amorphous WO3 with 4.1 OH per nm² (a model of tungsten's native oxide) versus amorphous SiO2 with 4.1 OH per nm², initial uptake of tricarbonyl(trimethylenemethane)ruthenium after the inhibitor (dimethylamino)trimethylsilane (100 Pa; a full layer wherever it stays), precursor at 10 Pa by transition-state theory on rev-vdW-DF2//r2SCAN+rVV10 (no better than guessing on published processes) (remark: this method missed its lab check on sticking probabilities; first steps on ideal surfaces, not a film's selectivity; one patch of a glass that a learned potential made; the limits are for a further step that takes 1 s or no time; the reference surface relaxed to a lower form; the slab has a lower form; this approach missed its lab check on selectivity; uptake on SiO2 is rough; uptake on oxidised W is rough) => lower limit of log10 of the uptake rate on oxidized W over that on SiO2 at 150 °C -12.5, lower limit of log10 of the uptake rate on oxidized W over that on SiO2 at 250 °C -12.4, upper end of the estimated range of log10 of the oxidized W to SiO2 uptake rate ratio at 150 °C 4.8, upper end of the estimated range of log10 of the oxidized W to SiO2 uptake rate ratio at 250 °C 5.4